BaPdO3 [C2/m] was studied in r2SCAN meta-GGA, where its volume per atom equals 14.9 Å³/atom.
Cr3 Ni1 S6 [R3̄] was studied in r2SCAN meta-GGA, where its volume per atom equals 16.8 Å³/atom.
Within r2SCAN+rVV10, anti-K2NiF4-type Ba₄Bi₂O is found to have a volume per atom of 36.9 Å³/atom.
Within r2SCAN meta-GGA, K1 O4 Rb2 Tc1 [I4̄] is found to have a volume per atom of 20.1 Å³/atom.